* (101) surface of α-cristobalite SiO₂ with 4.9 Q³ silanols/nm², band of the O-H stretch of hydrogen-bonded OH bonded to Hf and Si (one mode per cell) at the reacting site after the step O-Hf(C5H5)(OH)2* + H2O → O-Hf(OH)3* + CpH (earlier: HfCp(NMe2)3 binds at O-H and loses NMe2 as HNMe2, then H2O replaces the grafted group's NMe2 with OH, releasing HNMe2 (twice)), simulation cell of 1.6 nm²: rev-vdW-DF2 (remark: the product may have lower forms) mean bond distance of the stretching bonds 0.994 angstrom